DFT results

gaseous GaMe2(NEt2), name: (diethylamido)dimethylgallium by ωB97M-V//ωB97X-D3(BJ) => N 2p share of the orbital emptied by vertical ionization 71 %, C 2p share of the orbital emptied by vertical ionization 11 %, H 1s share of the orbital emptied by vertical ionization 8 %, Ga 4p share of the orbital emptied by vertical ionization 6 %, root-mean-square radius of the orbital emptied by vertical ionization 1.6 Å